- gaseous Ru(OH)3F2: ωB97X-D3(BJ) dipole moment 1.25 D
- gaseous Ir(CH2CHCHCH2)(HCOO): ωB97X-D3(BJ) dipole moment 1.37 D
- gaseous Nb(NH2)3Cl2: ωB97X-D3(BJ) dipole moment 4.93 D
- gaseous C9H20BN (SMILES [BH3-][N+]12CCCCC1CCCC2), from the crystal with space group Pnma, 4 formula units per primitive cell: rev-vdW-DF2 dipole moment 4.48 D, lowest harmonic wavenumber 122 cm-1, mean B-N bond length 1.652 Å
- gaseous Ir(SiHCl2)(cod), cod: 1,5-cyclooctadiene: ωB97X-D3(BJ) dipole moment 3.46 D